| compound | space group | system | method | remark | result |
|---|---|---|---|---|---|
| InSc2N3 | Immm | - | WC | - | computed band gap 1.09 eV |
| CrFeAs<sub>2</sub> | P-3m1, trigonal | - | MACE-MPA-0 (machine-learned potential) | doubtful: it relaxed to a cell whose proportions differ from the given one's by over 8% | bulk modulus 89 GPa |
| In<sub>2</sub>GaAlN<sub>4</sub> | Pm, monoclinic | (010)-plane biaxial strain: +3%, cell clamped out of plane | DFT-PBE | - | mean distance to the nearest neighbour 2.030 Å; shortest distance from N to its first shell of neighbours 1.943 Å; longest distance from N to its first shell of neighbours 2.259 Å |
| PbZnNCl | P3m1, trigonal | - | DFT (LDA) | - | computed band gap 1.35 eV |
| MnFePd6 | P4/mmm | -1.5% biaxial strain in the (001) plane | DFT-PBEsol | - | net moment 1.09 μB per atom |
| manganese aluminum boride MAB phase | - | - | DFT-PBE | - | net moment 0.17 μB per atom |
| willemite-II silicon nitride | - | (111)-plane biaxial strain: -2.4% | DFT-PBEsol | doubtful | hole mass (harmonic mean over directions) 1.259 m_e; energy relative to the unstrained cell 21.97 meV/atom |
| Sr4AuInN2 | Amm2 | +3.6% uniaxial strain along [100] | DFT-PBEsol | - | longest distance from In to its first shell of neighbours 2.958 Å; mean transverse strain -0.936 % |
| Pb<sub>6</sub>HgZnTe<sub>8</sub> | P2/m, monoclinic | - | SevenNet-l3i5 (machine-learned potential) | - | bulk modulus 21 GPa |
| SrPbTiSnO<sub>6</sub> | R3m, rhombohedral | +1.5% axial strain in the [0001] direction | DFT-PBE | doubtful | mean electron mass 0.46 electron masses |
| CdHg<sub>4</sub>Te<sub>5</sub> | I-4m2, tetragonal | - | DFT-PBE | - | lattice constant a 4.718 Å; lattice constant c 33.04 Å; density 7.011 g/cm³; mean distance to the nearest neighbour 2.878 Å |
| cadmium germanium arsenide (CdGeAs<sub>2</sub>) | P3m1, trigonal | pressurized to 2 GPa | PBE+D3 | - | density of states within about 0.2 eV of the Fermi level 0.386 states/eV per atom; mean Fermi velocity 3.583 10⁵ m/s |